Simulation summary

[transition-state theory on rev-vdW-DF2//r2SCAN+rVV10] clean (0001) surface of ruthenium, dichlorobis(cyclopentadienyl)hafnium adsorbed on a full inhibitor layer of bis(dimethylamino)dimethylsilane (bound by SiMe2(NMe2)2 → SiC6H17N2* + ½ H2; 1.9 per nm²), slab cell with a surface area of 1.57 nm² (remark: not checked against measurements; with estimated vibrations): 150 °C rate constant for desorption as the intact molecule, as log10(k/s⁻¹) = 12.2
[transition-state theory on r2SCAN+rVV10] amorphous Si3N4 with 4.3 NH2 and 4.3 NH per nm², tetrakis(dimethylamido)hafnium adsorbed on a full inhibitor layer of butanal (bound by butanal → C4H8O*; 0.9 per nm²), 1.16 nm² cell (remark: not checked against measurements; one patch of a glass that a learned potential made; the slab has a lower form; with estimated vibrations): 150 °C rate constant for desorption as the intact molecule, as log10(k/s⁻¹) = 10.9
[transition-state theory on optB88-vdW//r2SCAN+rVV10] bare W(110), (tert-butylimido)tris(dimethylamido)tantalum adsorbed on a full inhibitor layer of butanethiol (bound by BuSH → C4H9* + S* + ½ H2; 2.7 per nm²), less one molecule per cell,, 1.48 nm² cell (remark: not checked against measurements; the inhibitors move aside, over an unknown barrier; with estimated vibrations): 150 °C rate constant for desorption as the intact molecule, as log10(k/s⁻¹) = 11.3
[transition-state theory on optB88-vdW//r2SCAN+rVV10] methylated amorphous SiO2 with 2.8 Si-CH3/nm² and 1.4 OH/nm² (model of SiOCH), tricarbonyl(trimethylenemethane)ruthenium adsorbed on a full inhibitor layer of (dimethylamino)dimethyl(octyl)silane (bound by SiMe2(nOct)(NMe2) + H* → SiC10H23* + C2H7N; 0.7 per nm²), slab cell with a surface area of 1.45 nm² (remark: not checked against measurements; one patch of a glass that a learned potential made; the slab may have a lower form; with estimated vibrations): 150 °C rate constant for desorption as the intact molecule, as log10(k/s⁻¹) = 10.2, 250 °C rate constant for desorption as the intact molecule, as log10(k/s⁻¹) = 11.6, 350 °C rate constant for desorption as the intact molecule, as log10(k/s⁻¹) = 12.6